{"compound": "pair of neutral O and Ar atoms in vacuum", "system": "energies in the center-of-mass system, collision at zero impact parameter, lowest state found", "method": "scalar-relativistic MP2", "remark": "not checked against measurements", "distance of closest approach (at 1 eV) [Å]": 2.032, "distance of closest approach (at 3 eV) [Å]": 1.406, "distance of closest approach (at 10 eV) [Å]": 1.152, "distance of closest approach (at 30 eV) [Å]": 0.956, "distance of closest approach (at 100 eV) [Å]": 0.748, "distance of closest approach (at 300 eV) [Å]": 0.554}
{"compound": "pair of neutral B and In atoms in vacuum", "system": "energies in the center-of-mass system, collision at zero impact parameter, lowest state found", "method": "scalar-relativistic ωB97M-V", "remark": "not checked against measurements", "distance of closest approach (at 1000 eV) [Å]": 0.3954, "distance of closest approach (at 3000 eV) [Å]": 0.251}
{"compound": "pair of neutral Rh and Ta atoms in vacuum", "system": "energies in the center-of-mass system, collision at zero impact parameter, lowest state found", "method": "scalar-relativistic r2SCAN", "remark": "not checked against measurements", "distance of closest approach (at 300 eV) [Å]": 0.940, "distance of closest approach (at 1000 eV) [Å]": 0.716, "distance of closest approach (at 3000 eV) [Å]": 0.529}
{"compound": "pair of neutral Li and Hg atoms in vacuum", "system": "energies in the center-of-mass system, collision at zero impact parameter, lowest state found", "method": "scalar-relativistic LDA", "remark": "not checked against measurements", "distance of closest approach (at 1000 eV) [Å]": 0.3612, "distance of closest approach (at 3000 eV) [Å]": 0.2254}
{"compound": "pair of neutral Pd and Hg atoms in vacuum", "system": "energies in the center-of-mass system, collision at zero impact parameter, lowest state found", "method": "scalar-relativistic r2SCAN", "remark": "not checked against measurements", "distance of closest approach (at 1000 eV) [Å]": 0.750, "distance of closest approach (at 3000 eV) [Å]": 0.551}
{"compound": "pair of neutral Hg and Pb atoms in vacuum", "system": "energies in the center-of-mass system, collision at zero impact parameter, lowest state found", "method": "scalar-relativistic LDA", "remark": "not checked against measurements; lacks spin-orbit coupling, which matters here", "distance of closest approach (at 1 eV) [Å]": 2.198, "distance of closest approach (at 3 eV) [Å]": 2.060, "distance of closest approach (at 10 eV) [Å]": 1.842, "distance of closest approach (at 30 eV) [Å]": 1.605, "distance of closest approach (at 100 eV) [Å]": 1.330}
{"compound": "pair of neutral P and S atoms in vacuum", "system": "energies in the center-of-mass system, collision at zero impact parameter, lowest state found", "method": "scalar-relativistic CCSD(T)", "remark": "not checked against measurements", "distance of closest approach (at 1 eV) [Å]": 1.499, "distance of closest approach (at 3 eV) [Å]": 1.450, "distance of closest approach (at 10 eV) [Å]": 1.337, "distance of closest approach (at 30 eV) [Å]": 1.166, "distance of closest approach (at 100 eV) [Å]": 0.902, "distance of closest approach (at 300 eV) [Å]": 0.638}
{"compound": "pair of neutral N and Ca atoms in vacuum", "system": "energies in the center-of-mass system, collision at zero impact parameter, lowest state found", "method": "scalar-relativistic r2SCAN", "remark": "not checked against measurements", "distance of closest approach (at 3000 eV) [Å]": 0.2058}